Computed values

At the hybrid DFT (HSE06) level, Sr₃SeO₆ (space group P2₁/c) shows a computed VBM–CBM gap of 4.75 eV.
At the r²SCAN+U level, VOF (space group C2) shows a computed VBM–CBM gap of 0.81 eV.
According to hybrid DFT (HSE06), Re₃UCs₂O₁₂ (space group R3̄m) has a computed VBM–CBM gap of 0.00 eV.
According to hybrid DFT (HSE06), LaSr₂SbO₆ (space group Fm3̄m) has a computed VBM–CBM gap of 5.09 eV.
At the DFT (r2SCAN) level, Sn₂Au₄MgLa (space group R3̄m) shows a computed VBM–CBM gap of 0.00 eV.
According to hybrid DFT (HSE06), Ag₂BaSiTe₂Se₂ (space group Fmm2) has a computed VBM–CBM gap of 1.22 eV.
According to hybrid DFT (HSE06), Sr2AcPaO6 (space group P21/c) has a computed VBM–CBM gap of 5.34 eV.
At the hybrid DFT (HSE06) level, CrSbO4 (space group I41md) shows a computed VBM–CBM gap of 2.75 eV.
According to hybrid DFT (HSE06), Ta₂BaNa₂O₇ (space group I4/mmm) has a computed VBM–CBM gap of 3.56 eV.
According to r²SCAN+U+rVV10, Mn₄(C₂O₄)(PO₄)₂·2H₂O (space group P2₁/c) has a computed VBM–CBM gap of 2.50 eV.
At the DFT (r2SCAN) level, Ir₆LaGe₃Si (space group P6̄m2) shows a computed VBM–CBM gap of 0.00 eV.
At the DFT (r2SCAN) level, HgB₄O₆F₂ (space group P1̄) shows a computed VBM–CBM gap of 3.61 eV.
At the r²SCAN+rVV10 level, Ca₃AtCl₅ (space group Cmmm) shows a computed VBM–CBM gap of 4.05 eV.
At the hybrid DFT (HSE06) level, TiFrBr₃ (space group C2/m) shows a computed VBM–CBM gap of 2.33 eV.
At the hybrid DFT (HSE06) level, LaYNpO6 (space group P-31c) shows a computed VBM–CBM gap of 3.94 eV.
According to hybrid DFT (HSE06), TiGaCsO₄ (space group Cm) has a computed VBM–CBM gap of 5.64 eV.
At the hybrid DFT (HSE06) level, Pd₄Zr₂HfSb₄ (space group I4̄2m) shows a computed VBM–CBM gap of 0.79 eV.
According to DFT (r2SCAN), Ru₂FeSc₃ (space group P4/mmm) has a computed VBM–CBM gap of 0.00 eV.
At the hybrid DFT (HSE06) level, TiZr₃Pb₄O₁₂ (space group P1) shows a computed VBM–CBM gap of 3.97 eV.
At the r²SCAN+rVV10 level, HgBa₆Te₃I₂ (space group C2/m) shows a computed VBM–CBM gap of 0.00 eV.
At the DFT (r2SCAN) level, Pd₆Y₂B (space group Fm3̄m) shows a computed VBM–CBM gap of 0.00 eV.
According to hybrid DFT (HSE06), V3Te2Se4 (space group P3m1) has a computed VBM–CBM gap of 0.00 eV.
At the hybrid DFT (HSE06) level, CrCaB₃O₇ (space group Cmme) shows a computed VBM–CBM gap of 4.56 eV.
According to hybrid DFT (HSE06), Sr₂NiP₂O₈ (space group P2₁/c) has a computed VBM–CBM gap of 5.32 eV.
According to hybrid DFT (HSE06), ZrInCuTe₂S (space group Cmcm) has a computed VBM–CBM gap of 0.38 eV.
According to hybrid DFT (HSE06), HgAg₃Na₃Cl₈ (space group R3̄m) has a computed VBM–CBM gap of 3.42 eV.
At the DFT (r2SCAN) level, MnLaGe₂ (space group P2₁/m) shows a computed VBM–CBM gap of 0.00 eV.
At the hybrid DFT (HSE06) level, KCsS (space group Pnma) shows a computed VBM–CBM gap of 3.59 eV.
At the hybrid DFT (HSE06) level, MoU₃Tl₂O₁₂ (space group C2/m) shows a computed VBM–CBM gap of 1.14 eV.
According to hybrid DFT (HSE06), CsCdZnF6 (space group Imma) has a computed VBM–CBM gap of 0.00 eV.
At the DFT (r2SCAN) level, SnInLi₂ (space group Pmmn) shows a computed VBM–CBM gap of 0.00 eV.
According to r²SCAN+rVV10, In₄Sb₃As (space group P4̄3m) has a computed VBM–CBM gap of 0.00 eV.